Simulation summary

periodic (001) heterostructure of alternating SrTiO3 and SrHfO3 perovskite layers, 1 and 3 cation planes in turn, stress-free, space group Pc, pseudocubic axes a ≤ b by r²SCAN+rVV10 (remark: this method missed its lab check; the cell is polar, so this may be a frozen ferroelectric's response; omits the quantum motion that keeps real SrTiO3 non-polar) => soft-mode frequency along a 270 cm-1, soft-mode frequency along b 270 cm-1, soft-mode frequency along c 98 cm-1, soft-mode share of the ionic permittivity along a 0.09, soft-mode share of the ionic permittivity along b 0.09, soft-mode share of the ionic permittivity along c 0.11